Simulation summary

crystal	space group	case	functional	remark	result
tetragonal MgAg6Al	P4/mmm, #123	-	r²SCAN	-	N(E) within ~0.2 eV of EF 0.266 states/eV per atom
monoclinic SnPt2S2Se4	C2, #5	-	B1WC	-	calculated VBM–CBM gap 1.5 eV
rhombohedral MgHfN2	R-3m, #166	-	LDA	-	cell volume per atom 11 Å³ per atom
RbKCa2P2	P4mm	-	PBEsol	-	lowest ω_opt(Γ) (< 0 if imaginary) 50.75 1/cm; ⟨ε∞⟩ 5.597; isotropically averaged refractive index n(λ → ∞) 2.366
orthorhombic TaHfV2N4	Pmm2, #25	-	r²SCAN	-	cell volume per atom 10 Å³ per atom
monoclinic ordered Hf0.5Zr0.5WSi2	Pm, #6	-	LDA	-	N(E) within ~0.2 eV of EF 0.280 states/eV per atom
trigonal Y3Sc2GaN6	P3m1, #156	-	PET-OMat-S (machine-learned potential)	-	formation energy from the elements -1.5 eV per atom
YCuMnGe2	I-4m2	+1.5% uniaxial strain along [110], other dimensions held	HISS	-	calculated VBM–CBM gap 0.0 eV
tetragonal ScTiV2P2	I4mm, #107	-	AM05	doubtful: it includes the strain energy of another functional's geometry	formation energy from the elements -1.1 eV per atom
cubic Co3Rh	Pm-3m, #221	on the lattice of Ir3Rh	HSE06	doubtful: the run may have ended in a false, metastable or unconverged electronic or spin state	N(E) within ~0.2 eV of EF 0.451 states/eV per atom; spin polarization near the Fermi level -65.69 %; largest on-site spin moment 2.305 μB
rhombohedral Al2B4N5P	R3, #146	-	PBEsol	doubtful: two programs disagree under PBEsol	optical birefringence (extraordinary minus ordinary) 0.064
rhombohedral Li2HfCl6 (lithium hafnium chloride)	R-3, #148	-1% uniaxial strain along [11-20]	rVV10	-	cell volume per atom 22 Å³ per atom